Q: What does SevenNet-l3i5 (machine-learned potential) give for Co4Hf2SiGe3 (Amm2)?
A: The modulus of rigidity (Hill average) is 39.67 GPa, the E_Hill is 110.2 GPa, the maximum zone-centre vibrational frequency of the computational cell is 394.1 cm⁻¹, the mixing enthalpy with respect to I4/mmm Co2HfSi2 and I4/mmm Co2HfGe2 is -10.75 meV per atom, the Hill-averaged Poisson ratio is 0.389 and the polycrystalline P-wave velocity is 4.736 km s⁻¹.

Task: estimate the EAM (force field) result for Pd2Co (Immm).
Answer: modulus of rigidity (Hill average) 61.44 GPa, E_Hill 167.4 GPa, Hill-averaged Poisson ratio 0.362, polycrystalline P-wave velocity 5.088 km s⁻¹, polycrystalline shear wave velocity 2.365 km s⁻¹ and elastic Debye temperature θD 331.4 K